First-principles data

With PBEsol, we obtain for PbSnSSe [P4/mmm, no. 123] a formation energy of -0.5 eV per atom.

With SevenNet-l3i5 (machine-learned potential), we obtain for RbKHg<sub>2</sub>F<sub>6</sub> [P4/mmm, no. 123] a formation energy of -2.0 eV per atom.

Calculations on HfZrN2 [P-6m2] with PBE (remark: doubtful: it includes the strain energy of another functional's geometry) yield a formation energy of -1.7 eV per atom.

Calculations on Sn2ZrSiO6 [Amm2] with PBEsol (remark: doubtful: it includes the strain energy of another functional's geometry) yield a formation energy of -2.3 eV per atom.